DFT results

Q: What does r2SCAN give for C14 Be$_2$V in P6$_3$/mmc, hexagonal?
A: The computed bandgap is 0.00 eV.

Q: What does evGW0@r²SCAN give for MgZnSe2 in R3m (-3.6% biaxial strain in the (0001) plane, other dimensions held)?
A: The computed bandgap is 3.61 eV.

Q: What does SCAN+rVV10 give for SiGe8C in R3m?
A: The computed bandgap is 0.00 eV.

Q: What does GW (G₀W₀@r²SCAN) give for AgIrS$_2$ in R3m, rhombohedral?
A: The computed bandgap is 0.83 eV.

Q: What does HSE06 give for Ba2Ag3Ga in Pmm2?
A: The computed bandgap is 0.00 eV.

Q: What does BEEF-vdW give for CaPdCoP2 in F222?
A: The computed bandgap is 0.00 eV.

Task: estimate the LDA result for ordered Hg$_{0.75}$Zn$_{0.25}$S$_{0.75}$Te$_{0.25}$ in Pm, monoclinic.
Answer: computed bandgap 0.00 eV

Q: What does HSE06 give for ordered Al$_{0.25}$In$_{0.25}$Ga$_{0.5}$As$_{0.75}$Sb$_{0.25}$ in Amm2, orthorhombic (+1.5% biaxial strain in the (001) plane)?
A: The computed bandgap is 0.33 eV.

Q: What does LDA give for Ti$_3$Pd$_5$ in P4/mmm, tetragonal?
A: The computed bandgap is 0.00 eV.

Q: What does AM05 give for Li$_2$YLuSeS$_3$ in Pm, monoclinic?
A: The computed bandgap is 1.71 eV.

Q: What does r²SCAN0 give for Tl2MnCl5Br in I4mm?
A: The computed bandgap is 2.21 eV.

Task: estimate the DD-RSH-CAM result for NaC$_2$S$_2$ in C2/m, monoclinic.
Answer: computed bandgap 2.47 eV